DFT results

BaSr₂MgO (P4/mmm)
functional: LAK
density of states within about 0.4 eV of the Fermi energy: 0.614 states/eV per atom

Pt3Pd3Ag3In2Ga (Cmm2)
functional: HSEsol
density of states within about 0.4 eV of the Fermi energy: 0.234 states/eV per atom

SrCu₂O₃ (Cmmm)
functional: HSE06
density of states within about 0.4 eV of the Fermi energy: 0.232 states/eV per atom

ZrTi₂Ag₃Zn₃In₃ (Cmm2)
functional: WC
density of states within about 0.4 eV of the Fermi energy: 0.533 states/eV per atom